DFT results

According to r2SCAN+rVV10, hydroxylated monoclinic ZrO2(-111), with 4.5 bridging OH per nm², after replacing 3.0 OH per nm² by Cl (1.33 nm² cell) (remark: from a provisional projection) has a mean Cl-Zr ICOHP (added Cl bonded to 1 Zr) of -3.18 eV and a mean Cl-Zr bond order ICOBI (added Cl bonded to 1 Zr) of 0.51.